Computed values

## amorphous SiO<sub>2</sub> surface with 4.1 OH nm⁻², etch step (*O)3SiF + HCl(g) → (*O)2SiClF + *OH (HCl breaking the Si-O back bond), starting geometry around one Si atom: Si-F bond of 1.59 Å, Si-O bonds of 1.60, 1.63 and 1.63 Å, in a cell of 1.45 nm²
rev-vdW-DF2//r2SCAN+rVV10 results
remark: r2SCAN+rVV10 missed its lab check on barriers; one patch of a glass that a learned potential made; one site of one small amorphous model; the reference surface relaxed to a lower form; the surface is metastable, as it has a lower form
energy barrier from the adsorbed state: 1.39 eV
transition state energy with respect to the separated reactants: 0.97 eV
energy barrier for the back reaction: 1.43 eV